Computed values

transition-state theory on HSE06-D3(BJ)//r²SCAN+rVV10 gives the reaction O-H* + MoO2Cl2 → O-MoO2Cl* + HCl at a full inhibitor layer of 2,2,6,6-tetramethyl-3,5-heptanedione (enol) (bound by Hthd + OH* → C11H19O2* + H2O; 1.4 per nm²) on a-SiO2 slab with 4.1 surface OH per nm² (in-plane cell area 1.45 nm², pressure of the gas 10 Pa) (remark: not checked against measurements; one patch of a glass that a learned potential made; the reference layer relaxed to a lower form; the slab has a lower form; with estimated vibrations) a Arrhenius activation energy of the reaction from the adsorbed state (400 °C) of 0.88 eV, a log10 of the rate constant of the reaction from the adsorbed state in s⁻¹ (400 °C) of 6.7, a log10 of the reverse rate constant in s⁻¹ (400 °C) of 10.1 and a log10 of the reaction probability per collision (400 °C) of -5.6. transition-state theory on rev-vdW-DF2//r²SCAN+rVV10 predicts that the reaction N-H* + Hf(NMe2)4 → N-Hf(NMe2)3* + HNMe2 (Hf(NMe2)4 = tetrakis(dimethylamido)hafnium) at a full inhibitor layer of CF3COOH (bound by CF3COOH + NH2* → C2O2F3* + NH3; 3.4 per nm²) on amorphous Si3N4 with 4.3 NH2 and 4.3 NH per nm² (1.16 nm² cell, gas at 10 Pa) (remark: not checked against measurements; its edge-sharing tetrahedra may be unusually reactive; one patch of a glass that a learned potential made; the slab has a lower form; with estimated vibrations) has a Arrhenius activation energy of the reaction from the adsorbed state (250 °C) of 1.50 eV, a log10 of the rate constant of the reaction from the adsorbed state in s⁻¹ (250 °C) of -5.2 and a log10 of the reaction probability per collision (250 °C) of -20.6. transition-state theory on rev-vdW-DF2//r²SCAN+rVV10 gives the reaction HfCp(OMe)3 → C8H13HfO3* + H* (by C-H scission; HfCp(OMe)3 = (cyclopentadienyl)trimethoxohafnium) at a full inhibitor layer of (dimethylamino)trimethylsilane (bound by SiMe3(NMe2) → SiC5H14N* + ½ H2; 1.9 per nm²) on bare Ru(0001) (1.57 nm² cell, gas at 10 Pa) (remark: not checked against measurements; the inhibitors move aside, over an unknown barrier; with estimated vibrations) a Arrhenius activation energy of the reaction from the adsorbed state (250 °C) of 0.79 eV, a log10 of the rate constant of the reaction from the adsorbed state in s⁻¹ (250 °C) of 0.7, a log10 of the reverse rate constant in s⁻¹ (250 °C) of 5.3 and a log10 of the reaction probability per collision (250 °C) of -16.7. transition-state theory on optB88-vdW//r²SCAN+rVV10 predicts that the reaction [C6H6N]* + MoCp2H2 → H* + [C6H6N]MoH(C5H5)2 (MoCp2H2 = bis(cyclopentadienyl)dihydridomolybdenum) at a full inhibitor layer of aniline (bound by aniline + OH* → C6H6N* + H2O; 4.5 per nm²), less one molecule per cell, on a-Al2O3 slab with 7.2 surface OH per nm² (in-plane cell area 1.11 nm², pressure of the gas 10 Pa) (remark: not checked against measurements; from a constrained structure, not a true saddle; one patch of a glass that a learned potential made; the slab has a lower form; with estimated vibrations) has a Arrhenius activation energy of the reaction from the adsorbed state (250 °C) of 2.77 eV, a log10 of the rate constant of the reaction from the adsorbed state in s⁻¹ (250 °C) of -14.4 and a log10 of the reaction probability per collision (250 °C) of -24.5. transition-state theory on rev-vdW-DF2//r²SCAN+rVV10 predicts that the reaction [C5H4N]* + Mo(NtBu)2(NMe2)2 → NMe2* + [C5H4N]Mo(NtBu)2(NMe2)* (Mo(NtBu)2(NMe2)2 = bis(tert-butylimido)bis(dimethylamido)molybdenum) at a full inhibitor layer of pyridine (bound by pyridine → C5H4N* + ½ H2; 4.7 per nm²), less one molecule per cell, on bare W(110) (1.48 nm² cell, gas at 10 Pa) (remark: not checked against measurements; with estimated vibrations) has a Arrhenius activation energy of the reaction from the adsorbed state (250 °C) of 2.87 eV, a log10 of the rate constant of the reaction from the adsorbed state in s⁻¹ (250 °C) of -18.4, a log10 of the reverse rate constant in s⁻¹ (250 °C) of 3.7 and a log10 of the forward rate per site in s⁻¹, ignoring the reverse reaction (250 °C) of -25.2. transition-state theory on r²SCAN+rVV10 predicts that the reaction MoCl5 → MoCl4* + Cl* at a full inhibitor layer of pyridine (bound by pyridine → C5H4N* + ½ H2; 4.5 per nm²) on clean TiN(100) (in-plane cell area 1.78 nm², pressure of the gas 10 Pa) (remark: not checked against measurements; each molecule is taken to wait as the bound ion; from a constrained structure, not a true saddle; its electronic state is in doubt; the adsorbed precursor is ionized, so this holds only at about one per cell; the top may be a constrained point on the way into the layer; with estimated vibrations) has a Arrhenius activation energy of the reaction from the adsorbed state (400 °C) of 0.60 eV, a log10 of the prefactor of the reaction from the adsorbed state in s⁻¹ (400 °C) of 11.3, a log10 of the rate constant of the reaction from the adsorbed state in s⁻¹ (400 °C) of 6.8 and a log10 of the forward rate per site in s⁻¹, ignoring the reverse reaction (400 °C) of 4.1. transition-state theory on optB88-vdW//r²SCAN+rVV10 gives the reaction O-H* + Hf(NO3)4 → O-Hf(NO3)3* + HNO3 on a-HfO2 slab with 6.7 surface OH per nm² (in-plane cell area 1.19 nm², pressure of the gas 10 Pa) (remark: r2SCAN+rVV10 missed its lab check on sticking probabilities; a lower, reacted state exists; one patch of a glass that a learned potential made) a Arrhenius activation energy of the reaction from the adsorbed state (250 °C) of 0.89 eV, a log10 of the rate constant of the reaction from the adsorbed state in s⁻¹ (250 °C) of 4.5, a log10 of the reverse rate constant in s⁻¹ (250 °C) of 9.9 and a log10 of the reaction probability per collision (250 °C) of 0.0.